[HSE06 hybrid DFT] rhombohedral Re₃S₄TaTe₄ (R3m), In-on-Ta substitution, 1/4 substitution: substitution energy E_sub = 2.66 eV